Simulation summary

- InLiCs2Cl6 in P4/mmm, (001) plane strained biaxially by -1.6%: GGA-PBEsol hole mass (harmonic mean over directions) 1.607 m_e, energy relative to the unstrained cell 3.324 meV/atom, mean in-plane stress, positive in tension -1.076 GPa
- ordered Zn0.5Cd0.5Sc2Se4 in C2: GGA-PBEsol (remark: doubtful) hole mass (harmonic mean over directions) 2.619 m_e